Simulation summary

(131)-oriented monoclinic FeCo2Ni3Pt3 surface (#5) / r²SCAN / surface formation energy: 1.91 J m⁻²
SiB4CP4 (R3m), (11-20) surface / r²SCAN / surface formation energy: 2.12 J m⁻²
(101)-oriented tetragonal CdAs4 surface (#92) / r²SCAN+rVV10 / surface formation energy: 0.62 J m⁻²
(11-23)-oriented rhombohedral Li2Zr3N4 surface (#166) / r²SCAN / surface formation energy: 1.20 J m⁻²
MgAl2SiAs4 (Pmn21), (110) surface / r²SCAN / surface formation energy: 0.70 J m⁻²
(100)-oriented cubic Ru2ZrGe surface (#225) / r²SCAN+rVV10 / surface formation energy: 2.76 J m⁻²
Sc4MgAg3 (Pmmm), (001) surface / r²SCAN / surface formation energy: 1.20 J m⁻²
(201)-oriented cubic Ta6AlSn surface (#200) / PBEsol / surface formation energy: 2.34 J m⁻²